DFT results

MgIn2SiO6 (R-3) | r2SCAN+rVV10 | theoretical band gap E$_{g}$: 2.80 eV
AuAsSe$_{4}$ (C2/c) | hybrid DFT (HSE06) | theoretical smallest valence-to-conduction band gap at the same k-point: 1.447 eV
CrCoCuIn (P4/nmm) | DFT (r2SCAN) (remark: doubtful: it includes the strain energy of another functional's geometry) | E$_{f}$: 0.15 eV atom⁻¹
V$_{2}$S$_{3}$Se (P3m1) | vdW-DF2 | E$_{f}$: -0.89 eV atom⁻¹